Rb₂Ge₂Se₅ [C2/c, monoclinic] by r2SCAN+rVV10 → total magnetic moment per atom 0.00 μ_B/atom
R-diniobium pentoxide [C2/m, monoclinic] by hybrid DFT (HSE06) → formation energy -2.75 eV per atom; vs experiment: Nb2O5 (phase not stated): formation enthalpy -454 kcal/mol (298 K)
Si2H2S3 [P-421c] by r2SCAN+D4 → ρ 1.97 g/cc, ΔE vs. competing phases -19 meV atom⁻¹
calcite-type indium(III) borate, (10-14)-oriented surface by DFT (r2SCAN) → valence band maximum below the vacuum level 7.12 eV
Sr₂BiRuO₆ [C2/m, monoclinic] by DFT (r2SCAN) → formation energy -2.03 eV per atom
Tc2FeAl3 [Pmmm] by revTPSS → V/N 13.4 Å^3/atom
MnGeO3 [Pnma] by hybrid DFT (HSE06) → calculated band gap Eg 2.84 eV
Nowotny–Juza lithium zinc arsenide by AFQMC on cohesion (against r2SCAN) → cohesive energy correction ΔE_coh from AFQMC -0.01 eV per atom
Mo₁₃O₃₃ [P1, triclinic] by r2SCAN+U → calculated band gap Eg 0.53 eV
C2ONSF [Pca21], (203) surface by r2SCAN+D4 → surface formation energy 0.12 J m-2
Ba3Ga4O9 [P-1], (010) surface by DFT (r2SCAN) → surface formation energy 0.92 J m-2
LiFeGeO₄ [Imma, orthorhombic] by r2SCAN+U → highest magnetic moment on any atom 4.00 Bohr magnetons, Js 0.00 T, magnetic energy difference ΔE = E_other − EFM (lowest-energy other order) -12 meV per magnetic atom